Computed values

IGZO (space group P2/m), substitutional Li on the Zn site, Ga and Zn ordered in rows, charge 0, spin 1/2, about C1 symmetry, nucleus: Zn with 4 O at 1.97 to 2.03 Å, 2.03 Å from the atom with the most spin | r²SCAN on HSE06 geometries | ⁶⁷Zn quadrupolar coupling constant C<sub>Q</sub> 12.2 MHz | net unpaired spin inside the atomic Voronoi polyhedron 0.004 electrons